Task: estimate the PBE0-D3(BJ)/SMD//B3LYP-D4 result for the aqueous reaction H2O2 + SiF(OH)2(SiH3) → H2O + SiF(OH)2(OSiH3) (undissociated molecules at 1 mol/L in pure water, no explicit solvent) (remark: checked against only a few measurements).
Answer: ΔG_rxn at 25 °C -519.2 kJ/mol

Q: What does RPBE//rev-vdW-DF2 give for splitting of chemisorbed MoOI3 into adsorbed MoI3 and an oxygen adatom on Si-terminated Mo3Si(110)?
A: The Ea from the adsorbed reactant is 0.47 eV.

Q: What does HSE06 on r2SCAN geometries give for an O atom (bonded to 2 Ga and 1 Zn; 3.43 Å from the defect) at interstitial H (charge -1; as a hydroxyl; nearest metals Zn at 2.4 Å, Zn at 2.5 Å, In at 2.7 Å, In at 2.8 Å and Ga at 3.2 Å) in amorphous InGaZnO4 generated with a cooling rate of 270 K/ps (remark: such values missed their lab check; a learned potential made the glass; metals trap two of the electrons, and in HSE06 such forms are almost never as stable as charge +1)?
A: The ¹⁷O QCC (C_Q) is 4.10 MHz.

Task: estimate the r2SCAN+rVV10 result for mixed H/I-terminated Si(111), made from the one-H-per-top-Si-atom surface by replacing 2.6 H per nm² with I (cell area 1.15 nm²).
Answer: mean Bader charge per added iodine atom bonded to 1 Si -0.54 e and average I–Si bond length of added I bonded to 1 Si 2.478 Å

Task: estimate the r2SCAN + Landauer transport result for Si substituting for Al at the Σ5 (210)[001] symmetric tilt grain boundary in L12 Al3Sc (solute coverage 2.68 atoms/nm²) (remark: this method missed its lab check on pure metals' clean boundaries; may not be converged).
Answer: excess specific resistance relative to the clean boundary 0.24 fΩ m², ASR (area-specific resistance) 1.77 fΩ m², mean reflection coefficient for electrons 50.5 % and Landauer conductance per unit area 0.2847 ×10¹⁵ S/m²

Q: What does rev-vdW-DF2 give for TaH2 on Si-terminated TaSi2(10-12) (remark: the surface itself rearranges)?
A: The q_Bader(ads) is -0.07 e, the ΔΦ_ads at an area of 1.53 nm² per adsorbate is -0.27 eV and the highest adsorbate normal-mode frequency (harmonic approximation) is 1303 cm^-1.

Q: What does a collision-limit estimate on CCSD(T)//PBE0-D3(BJ) give for the gas-phase reaction ZrCl → Zr + Cl (remark: not checked against measurements; spin-orbit coupling is treated only roughly; a ground state's spin is unsure)?
A: The upper-limit estimate of log10(k∞ / s⁻¹) at T = 200 °C is -33.2, the upper-limit estimate of log10(k∞ / s⁻¹) at T = 300 °C is -24.8 and the upper-limit estimate of log10(k∞ / s⁻¹) at T = 400 °C is -19.0.

Q: What does LAK on r2SCAN geometries give for an O atom (neighbours In at 2.10 Å (which has 4 O), In at 2.24 Å (6 O), In at 2.44 Å (6 O), In at 2.46 Å (6 O); 3.37 Å from the defect) at an O vacancy (charge +1; the missing O was bonded to 4 In; nearest metals In at 2.1 Å, In at 2.2 Å, In at 2.6 Å, In at 2.6 Å and In at 3.7 Å) in non-crystalline In–Ga–Zn oxide with [In]:[Ga]:[Zn] = 3:1:1 (remark: not checked against measurements; a learned potential made the glass; the structure isn't a minimum in HSE06; it may ionize in a larger cell; this form is never the stable one in HSE06)?
A: The contact hyperfine parameter for O-17 is -39.9 MHz, the ¹⁷O hyperfine coupling Axx (smallest-magnitude principal value) is -30.3 MHz, the intermediate-magnitude principal component of the oxygen-17 hyperfine interaction is -30.5 MHz and the largest-magnitude ¹⁷O A-tensor principal component is -58.8 MHz.

Q: What does r2SCAN+rVV10 give for CO on W(110) bearing a (2×1) half layer of O at threefold sites (molecular adsorbate, areal density 0.88 nm⁻²) (remark: not checked against measurements)?
A: The energy of adsorption, negative when adsorption is favorable is -1.49 eV.

Task: estimate the transition-state theory on r2SCAN+rVV10 result for one Ne atom in non-crystalline sp² BN (in the ring of 7 B and 7 N forming one cell's limiting constriction, whose centre lies 1.63 Å from the nearest atom of the undistorted network, shortest contact 2.33 Å for Ne···N) (remark: not checked against measurements; the glass is a bond-switching model; bonds of the glass change; uncertain by an order of magnitude or more; a real film may be far more permeable).
Answer: log10(P in mol/m/s/Pa) for the given cell, dilute-gas regime, 25 °C -40.8, log10(P in mol/m/s/Pa) for the given cell, dilute-gas regime, 200 °C -30.9 and log10(P in mol/m/s/Pa) for the given cell, dilute-gas regime, 400 °C -25.9

Q: What does ωB97M-V//ωB97X-D3(BJ) give for gaseous BS (name: boron monosulfide) (remark: not checked against measurements)?
A: The vertical ionisation energy (VIE) is 11.22 eV, the adiabatic ionization energy (AIE) is 11.05 eV, the vertical EA is 2.30 eV and the vertical electron detachment energy of the anion is 2.51 eV.

Task: estimate the PBEsol ΔSCF on r2SCAN+rVV10 geometries result for a surface Ru atom (bonded to 9 Ru, and to S of the adsorbate; 0.1 Å above the adsorbate-free surface's top heavy atom; one of 2 alike) beside intact adsorbed MeSH on pristine Ru(0001) (0.99 nm⁻² coverage) (remark: its lab check passed, but had no case like this; at best metastable, as a reacted form is lower).
Answer: Ru 3d5/2 binding energy (referenced to the Fermi level, calibrated to one measured line) 279.77 eV and EB(Ru 3d5/2) − EB(substrate Ru 3d5/2) -0.22 eV